[Co(H₂O₂)(O₂)(H₂O)₄]⁺ dissolved in water, octahedral, quintet, ligand bound by 1 O and 1 OH, protonated at O and coordinated O; ligand, in any protonation state: peroxide
functional: B3LYP-D4/C-PCM with 12 explicit outer waters
remark: a ligand is largely a radical, so the oxidation state is only formal
average Co–O bond distance to the ligand: 2.099 angstrom
mean bond length from Co to the ligand's OH: 2.163 Å
average cobalt–water bond length: 2.126 angstrom
number of H-bonds donated to outer-shell waters: 8
number of H-bonds accepted from outer-shell waters: 4

gaseous TiCl2(NH3), name: amminedichlorotitanium
functional: ωB97M-V//ωB97X-D3(BJ)
remark: not checked against measurements; spin-contaminated
EA (vertical): 0.32 eV

elementary step *Zn(C₂H₅)₂F + *WF₅ → *W(C₂H₅)F₅ + *Zn(C₂H₅)F on the W(110) surface
functional: harmonic transition-state theory on r2SCAN+rVV10//rev-vdW-DF2
remark: the same calculation in rev-vdW-DF2 missed its lab check on barriers; an adsorbate has partly split; a reactant or product has no intact minimum; further bonds break past the saddle
log₁₀(k1/s⁻¹), forward step, per site with θ = 1 for each adsorbed reactant, T = 200 °C: -0.2
log₁₀(k1/s⁻¹), forward step, per site with θ = 1 for each adsorbed reactant, T = 300 °C: 2.0
log₁₀(k1/s⁻¹), forward step, per site with θ = 1 for each adsorbed reactant, T = 400 °C: 3.6

uncovered Cu(111) surface, reaction WCl5 → WCl4* + Cl* (dissociative adsorption), 0.88 nm² cell
functional: r2SCAN+rVV10
ZPE correction to the activation barrier, relative to the adsorbed state: -0.01 eV
change in the transition-state energy on including ZPE, versus separated reactants: -0.01 eV
zero-point energy correction to the adsorption energy before reaction: 0.00 eV
zero-point energy correction to the reaction energy from the separated reactants to the product: 0.00 eV

amorphous In-Ga-Zn oxide (In:Ga:Zn = 2:1:2), O atom (bonded to 2 Ga and 1 Zn; 3.90 Å from the defect) at an O vacancy holding one H (charge +1; as H on metal; the missing O was bonded to 2 In and 2 Zn; nearest metals In at 2.1 Å, In at 2.3 Å, Zn at 2.5 Å, Zn at 3.1 Å and In at 3.7 Å)
functional: r²SCAN
remark: such values missed their lab check; a learned potential made the glass
¹⁷O quadrupole coupling constant (C_Q): -4.78 MHz
electric-field-gradient (EFG) asymmetry η: 0.80

CF4 adsorbed on TiN(111), with a full layer of O in the places of the next N, and H on one O in three, coverage 1.08 per nm², intact
functional: r2SCAN+rVV10
remark: an idealized termination
shortest non-bonded adsorbate F to surface Ti distance: 3.71 angstrom
largest change in C-F bond length on adsorption: 0.002 angstrom

solid Ti(hmds)2Cl2, molecular crystal, space group P212121, 4 formula units per primitive cell
functional: PBE0-D4//rev-vdW-DF2
remark: the same calculation in rev-vdW-DF2 missed its lab check on differences between like compounds
ΔE_sub (static, no vibrations): 104.4 kJ mol⁻¹
latent heat of sublimation at 298 K, estimated by subtracting 2RT from the static energy: 99.5 kJ mol⁻¹
DFT-D4 dispersion term in the electronic sublimation energy: 123.7 kJ mol⁻¹

oxygen vacancy in low-density amorphous InGaZnO₄ (5.53 g/cm³), 168-atom sample no. 2
functional: r²SCAN
remark: a learned potential made the glass; not checked against measurements; the RPA puts such levels lower in energy
E_CBM − ε(+2/0), each charge state in its own ground-state site: -0.32 eV

zinc-blende BP [F-43m], Si on B's site, charge +1, no free-carrier scattering, 1e20 defects/cm³
functional: HSE06 (partly with r2SCAN force constants) + T-matrix and Boltzmann transport
remark: the same calculation in r2SCAN missed its lab check on dopants that give free carriers
average inverse phonon lifetime due to defects at 1.5 THz: 0.021 ns⁻¹
average inverse phonon lifetime due to defects at 2 THz: 0.068 ns⁻¹
average inverse phonon lifetime due to defects at 3 THz: 0.39 ns⁻¹
average inverse phonon lifetime due to defects at 4 THz: 1.6 ns⁻¹
average inverse phonon lifetime due to defects at 6 THz: 39 ns⁻¹
average inverse phonon lifetime due to defects at 8 THz: 100 ns⁻¹

gas-phase reaction Al(NH2)(NMe2)2 → Al(NMe2)2 + NH2
functional: ωB97M-V//PBE0-D3(BJ)
remark: not checked against measurements
BDE at 298 K: 459.3 kJ mol⁻¹
reaction Gibbs free energy at 298 K and 1 bar: 411 kJ mol⁻¹
reaction Gibbs free energy at 500 K and 1 bar: 378 kJ mol⁻¹
reaction Gibbs free energy at 700 K and 1 bar: 346 kJ mol⁻¹

polar orthorhombic (Pca21) Hf0.5Zr0.5O2 with Y on 3.12% of the cation sites, Gd on 3.12% of the cation sites and compensating vacancies on 1.56% of the O sites, stress-free, one quasi-random Hf15Zr15YGdO63 cell, single domain, axis 1 the long one and 3 along the polarization as counted from fluorite
functional: r²SCAN
remark: not checked against measurements
e33: -1.32 C/m2
e31: -1.58 C/m2
e32: -1.60 C/m2
e15: -0.25 C/m2
e24: 0.63 C/m2

the reaction AlBrCl2* → AlCl2* + Br* on Al-terminated γ-TiAl(110)
functional: rev-vdW-DF2
remark: this method missed its lab check
activation barrier relative to the adsorbed reactant: 0.13 eV
transition-state energy relative to the gas-phase reactant: -1.91 eV